{"compound": "a 6-layer stack of BN in Ab Bc Ab Ca Ab Bc stacking", "system": "sites lettered from the bottom, anions in capitals", "method": "HSE06 on r²SCAN+rVV10 geometries", "remark": "not checked against measurements", "average electrostatic potential at the atoms of layer 2 relative to those of layer 1 (layers numbered from the bottom) [mV]": 130.7, "average electrostatic potential at the atoms of layer 3 relative to those of layer 2 (layers numbered from the bottom) [mV]": -113.3, "average electrostatic potential at the atoms of layer 4 relative to those of layer 3 (layers numbered from the bottom) [mV]": -115.1, "average electrostatic potential at the atoms of layer 5 relative to those of layer 4 (layers numbered from the bottom) [mV]": 112.8, "average electrostatic potential at the atoms of layer 6 relative to those of layer 5 (layers numbered from the bottom) [mV]": 91.1}